Simulation summary

r2SCAN meta-GGA run on sodium manganese molybdenum nitride NaMnMoN3 (space group Cc, #9) finished: formation energy per atom = -0.56 eV per atom